Computed values

Sr3Ga3Ge2TaO14 (space group P321), +3% biaxial strain in the (0001) plane, other dimensions held; r2SCAN meta-GGA (remark: doubtful: two programs disagree under PBEsol); strain energy E_s 15.67 meV/atom
Al3CNb5 (space group P6_3/mcm); r2SCAN meta-GGA; atomic volume 15.7 Å3/atom
AgCu7 (space group P-6m2), -0.75% biaxial strain in the (10-10) plane; r2SCAN meta-GGA; lattice constant c 4.173 Å; mass density 9.400 g/cm^3; mean nearest-neighbour distance 2.533 Å; min. Cu–1NN distance 2.487 Å; distance from Cu to its farthest first-shell neighbor 2.717 Å; lattice strain Δd/d_0 of the (10-10) planes 0.876 %
FeCoCd (space group P3m1); DFT (PBEsol); net magnetic moment μ 1.28 μB per atom
Te2Zr3 (space group I4/mmm); r2SCAN+D3(BJ); D(E) averaged from about 0.2 eV below to about 0.2 eV above E_F 0.418 states/eV per atom
C12H11Cl3CoN6 (space group P-1), at 1 GPa; CHGNet 0.3.0+D3(BJ) (machine-learned potential); softest optical mode frequency at q = 0 (negative if unstable) 10.17 1/cm
Ti6O (space group P-31m); r2SCAN meta-GGA; D(E) averaged from about 0.2 eV below to about 0.2 eV above E_F 0.684 states/eV per atom
As2Ru2SeTe (space group P-1); HSE06 hybrid DFT; calculated band gap 1.57 eV
NaSc2BiO6 (space group R3); DFT-LDA (remark: doubtful); directionally averaged hole effective mass (harmonic mean) 4.596 m_0
Nb2SSe9Sn3 (space group P3m1), +1.5% biaxial strain in the (0001) plane; SG4; calculated band gap 0.00 eV
C7H8S (space group P21); HSE06+BSE; lowest direct exciton binding energy 1.394 eV; n(589 nm) with excitonic effects 1.825
MgO4TiV (space group Cm); WC (remark: not the ground state); net magnetic moment μ 0.33 μB per atom
Al2TeSe2 (space group P1); DFT (PBEsol); formation energy per atom -0.65 eV/atom
Ag3Cr (space group I4/mmm); r2SCAN meta-GGA; compression modulus 99 GPa
TaNbAs2 (space group Imm2), +2.4% biaxial strain in the (001) plane; DFT (PBEsol); strain energy E_s 19.57 meV/atom; average in-plane normal stress (+ tensile, − compressive) 7.391 GPa
CSe2 (space group P4_2/mnm); r2SCAN+D3(BJ) (remark: doubtful); electron effective mass 1.13 m_0